The band of the torsion of OH bonded to Si (mixed with the bend of MoH bonded to two N and O; the highest in wavenumber of 3 such; one mode per cell) at the reacting site after the step O-Mo(NMe2)3* → O-MoH(NMe2)2* + MeN=CH2 (earlier: Mo(NMe2)4 binds at O-H and loses NMe2 as HNMe2) on Q³ α-cristobalite SiO2(101) surface (4.9 SiOH nm⁻²) (simulation cell of 1.6 nm²) was studied in rev-vdW-DF2 (remark: not checked against measurements; the product may have lower forms), where its infrared intensity (per cell, field normal to the surface) equals 8.5 km/mol.